DFT results

[r2SCAN+rVV10] Zn2SnTe4 (P-42m): vibrational free energy (50 K) = 20 meV/atom, vibrational free energy (100 K) = 13 meV/atom, vibrational free energy (200 K) = -15 meV/atom, vibrational free energy (298 K) = -55 meV/atom, vibrational free energy (600 K) = -220 meV/atom, vibrational free energy (1000 K) = -500 meV/atom
[DFT (r2SCAN)] AgCd2AlS4 (I-42m), T = 300 K: frequency below which heat is carried in 100 nm grains (50%) = 34 cm-1, frequency below which heat is carried in 100 nm grains (90%) = 90 cm-1
[r2SCAN+U] Sr2CoRhO6 (C2/m): mean phonon frequency (Sr) = 125 cm-1, mean phonon frequency (Co) = 219 cm-1, mean phonon frequency (Rh) = 267 cm-1, mean phonon frequency (O) = 377 cm-1
[HSE06 + SOC] Cu2MgGeSe4 (I-42m), holes: Seebeck coefficient at 900 K (doping 1e+18 per cm³) = 696 μV/K, Seebeck coefficient at 900 K (doping 1e+19 per cm³) = 503 μV/K, Seebeck coefficient at 900 K (doping 1e+20 per cm³) = 311 μV/K, Seebeck coefficient at 900 K (doping 1e+21 per cm³) = 149 μV/K
[r2SCAN + SOC] BaSr2(AsO4)2 (R-3m), p-type conduction (remark: The holes are so heavy that they may hop rather than move in bands, which the calculation assumes): Seebeck coefficient at 600 K (doping 1e+18 per cm³) = 853 μV/K, Seebeck coefficient at 600 K (doping 1e+19 per cm³) = 654 μV/K, Seebeck coefficient at 600 K (doping 1e+20 per cm³) = 456 μV/K, Seebeck coefficient at 600 K (doping 1e+21 per cm³) = 260 μV/K
[DFT (r2SCAN)] LaAg2O4 (C2/c): energy above hull = 0.0 meV/atom, cohesive energy = 4.49 eV/atom, density = 7.20 g/cm³
[r2SCAN+U] ZnMnF6 (R-3): mean phonon frequency (Zn) = 185 cm-1, mean phonon frequency (Mn) = 387 cm-1, mean phonon frequency (F) = 325 cm-1
[hybrid DFT (HSE06)] TlNdSe2 (R-3m), electrons as charge carriers: Seebeck coefficient at 600 K (doping 1e+18 per cm³) = -689 μV/K, Seebeck coefficient at 600 K (doping 1e+19 per cm³) = -491 μV/K, Seebeck coefficient at 600 K (doping 1e+20 per cm³) = -295 μV/K, Seebeck coefficient at 600 K (doping 1e+21 per cm³) = -116 μV/K